Calculated properties

| compound | space group | case | method | remark | result |
|---|---|---|---|---|---|
| the reaction NH3* → NH2* + H* on Mo(110) precovered with 1.7 acac per nm² | - | 1.75 nm² cell, acac: acetylacetonate | harmonic transition-state theory on RPBE//rev-vdW-DF2 | the search may have missed a lower arrangement of the layer; any barrier to entering the layer is left out | log10 of the reactive sticking probability at 300 °C, assuming no blocking by the layer -7.4 |
| W_Hf near the a-HfO₂/monolayer WSe₂ interface | - | 5.9 Å into the amorphous HfO2 from interface 1, at a site bonded to 7 O | HSE06+D3(BJ) | one site in one model; shallow levels aren't counted | energetically favored charge state with E_F at the top of the valence band of monolayer WSe₂ 2 e; charge state with the lowest formation energy for E_F at the CBM of ML WSe₂ 0.00 e |
| OsAl | Pm3̄m, #221 | Na-for-Os substitution | r2SCAN meta-GGA | - | Bader charge on Na 0.72 e; Na site moment, m(Na) 0 μB; relaxation volume 6.5 Å^3; closest Na-Al contact 2.71 Å; closest Na-Os contact 3.01 Å |
| Ta₂N | P3̄1m, #162 | V_Ta–C complex, C next to 5 Ta, host N displaced off the lattice sites | RPBE on rescaled r²SCAN geometries | not checked against measurements; the lowest interstitial has a host atom off its site, which may take a high barrier to reach; in the undisturbed crystal it would dissolve less, bind to vacancies more strongly and perhaps move faster | ZPE-uncorrected E_bind(C_i–vacancy) with attraction taken as positive 0.19 eV; C–vacancy binding energy (relative to interstitial C, positive for attraction, with r2SCAN ZPE correction) 0.20 eV |
| otherwise H-covered Si(001)-2×1 | - | reaction GeH3CH3(g) → GeH2CH3* + H* (dissociative adsorption) at neighbouring atoms of two dimers in one row (bare Si and bare Si), 2.36 nm² cell | rev-vdW-DF2//r²SCAN+rVV10 | r2SCAN+rVV10 missed its lab check on barriers | energy barrier measured from the adsorbed state 0.07 eV; saddle-point energy relative to the separated reactants -0.48 eV; reverse reaction barrier 2.12 eV |
| zircon-type HfSiO₄ | - | B–Y complex (B_Si–Y_Hf), charge -1, spin 1/2, about Cs symmetry, nucleus: O with 1 B at 1.49 Å and 2 Hf at 2.21 to 2.45 Å, 2.04 Å from the atom with the most spin | PBEsol on HSE06 geometries | - | isotropic hyperfine parameter a for ¹⁷O -43.8 MHz; A_dip(¹⁷O) (A∥ = A_iso + 2A_dip) -68.7 MHz; atomic spin population (Voronoi partitioning) 0.436 electrons |
| Ru | P63/mmc | adsorbed atomic S on the (0001) surface, unreconstructed, with the B step (close-packed, with a triangular microfacet), on the vicinal (01-19) surface with terraces 10.5 Å wide on average, between A and B steps in turn, one S per 8.1 Å of step, with S in the terrace's middle, in an fcc hollow, bonded to 3 Ru of the terrace | r²SCAN+rVV10 on rescaled PBEsol geometries | not checked against measurements | relative energy ΔE with respect to the most favorable terrace site 0.15 eV |
| ZnSe (space group F-43m) doped with 6.9×10²⁰ cm⁻³ In occupying 3.12% of the Zn sublattice | - | periodic array of neutral dopants, at the undoped r2SCAN lattice, no spin-orbit coupling | LAK on r²SCAN geometries | not checked against measurements; its carriers are neither clearly free nor bound | mean energy of the majority-spin In s level in the conduction band (above the valence band edge) 2.43 eV; bottom of the majority-spin In s level in the conduction band (above the valence band edge) 2.12 eV; top of the majority-spin In s level in the conduction band (above the valence band edge) 2.49 eV; filling of the majority-spin In s level in the conduction band 96 %; share on In of the majority-spin In s level in the conduction band 38 % |